First-principles data

compound & case & functional & remark & initial-state O 1s core-level shift (CLS) from the mean O binding energy in the defect-free film [eV] & initial-state contribution to the O 1s binding energy shift, referenced to the same atom with no defect present [eV] \\
\hline
amorphous InGaZnO4 (cooled at 270 K/ps) & O atom (bonded to 2 In, 1 Ga and 1 Zn; 3.35 Å from the defect) at an O vacancy holding one H (charge +1; as H on metal; the missing O was bonded to 2 In, 1 Ga and 1 Zn; nearest metals Ga at 1.8 Å, In at 2.2 Å, In at 2.3 Å, Zn at 2.4 Å and In at 3.6 Å) & DFT (r2SCAN) & not checked against measurements; a learned potential made the glass; without the cell's charged background, about 0.2 eV higher per unit of positive charge; with the core hole its sign may differ & 0.05 & 0.13 \\